DFT results

| Compound | Space group | System | measured | Functional | Calculated band gap [eV] |
|---|---|---|---|---|---|
| Cu₂O₅S₂Sc₂Sr₃ | I4/mmm | on the r2SCAN structure | band gap = 3.14 eV (undoped) | DD-RSH-CAM with spin-orbit coupling | 4.05 |